DFT results

crystal, theory, remark, distance to the closest Co atom at the energetically most favorable site [Å], "perpendicular height over the clean surface's highest atom, in the most favorable site [Å]", Bader charge at the most stable site [e], "absolute value of the Hirshfeld-projected spin moment on the adatom, most stable site [μB]"
single Mo adatom on the Co(0001) surface whose outermost layer is one-quarter Pd, RPBE, functionals disagree on its spin; the added element's arrangement is assumed, 2.25, 1.33, 0.42, 1.15